formula; symmetry; theory; result
La-Ag-Au-Zn compound La2AgAu4Zn3; P-4m2, No. 115; r²SCAN; product of resistivity and electron mean free path along the least favourable axis 19.7 ×10⁻¹⁶ Ω m²
Ag-Au-Sn compound Ag2Au9Sn; P4/mmm, No. 123; r²SCAN; "number of electrons in occupied 5p states per Sn atom 2.8; EF-referenced center of mass of the occupied Sn 5p partial DOS -4.30 eV"
K2MnPO3F4; P21/c; r2SCAN+U; "stiffness matrix element C11 47.1 GPa; stiffness matrix element C12 18.2 GPa; stiffness matrix element C13 28.1 GPa; stiffness matrix element C22 60.7 GPa; stiffness matrix element C23 17.3 GPa; stiffness matrix element C33 55.3 GPa"
Mg1 O6 P2; C2/c, No. 15; r²SCAN; valence-band separation Ev1 − Ev2 0.04 eV
Ra2CaPoO6; Fm-3m; r²SCAN; "Vzz(Ra) 0.00 ×10²¹ V/m²; Vzz(Ca) 0.00 ×10²¹ V/m²; Vzz(Po) 0.00 ×10²¹ V/m²; Vzz(O) 10.8 ×10²¹ V/m²; EFG asymmetry (O) 0.00; O NQCC (absolute value) 6.68 MHz"
Ti-Nb-Mn compound TiNbMn2; Fm-3m, No. 225; r²SCAN; "ωp 5.52 eV; rms band velocity at the Fermi level 5.87 ×10⁵ m/s; interconnect figure of merit ρλ 10.1 ×10⁻¹⁶ Ω m²; spin polarization P of the electric current -27 %"
Sc2Ni5As3 (scandium nickel arsenide); Cmc21, No. 36; r²SCAN; "average Sc Bader charge 1.58 e; average Ni Bader charge -0.19 e; average As Bader charge -0.75 e"
Au1 O8 P2 Tc1; P-1, No. 2; r²SCAN; "mean Au Bader volume 22.5 Å³; mean Tc Bader volume 10.4 Å³; mean P Bader volume 2.8 Å³; mean O Bader volume 14.4 Å³"
Ba9Sr2Ca; P4/mmm; r²SCAN; magnetic moment per atom 0.05 μB per atom
Cl3 I2 Np1; Imm2, No. 44; HSE; theoretical band gap Eg 0.62 eV
Li2FeSnO4 (lithium iron tin oxide); C2/c, No. 15; r2SCAN+U; "conduction-band density-of-states effective mass 0.46 m₀; effective conduction band density of states (300 K) 7.8e+18 cm^-3; energy difference from the first conduction band to the next with the same spin 1.63 eV; mh 48 m₀; density of states effective mass of holes 25 m₀; effective valence band density of states (300 K) 3.1e+21 cm^-3"
La-Pd-Sn compound La3Pd2Sn4; C2/m, No. 12; r²SCAN; volume 26.7 Å^3/atom